Simulation summary

α-cristobalite SiO2(101) with a single-silanol density of 4.9 nm⁻², band of the symmetric C-H stretch of CH3 bonded to N (2 modes per cell) at the reacting site after the step O-H* + Mo(NtBu)2(NMe2)2 → O-Mo(NtBu)2(NMe2)* + HNMe2, lateral cell size 1.6 nm²
functional: GGA-PBEsol
remark: such values missed their lab check in r2SCAN+rVV10; the product may have lower forms
intensity-weighted harmonic frequency ΣI_iω_i/ΣI_i: 2894 cm-1

otherwise H-covered Si(110), band of the antisymmetric Si-H stretch of SiH3 bonded to Si (one mode per cell) at the reacting site after the step SiH3Cl(g) → SiH3* + Cl* (at two bonded surface atoms (bare Si and bare Si)), 1.3 nm² cell
functional: rev-vdW-DF2
remark: the product may have lower forms
harmonic wavenumber: 2144 cm-1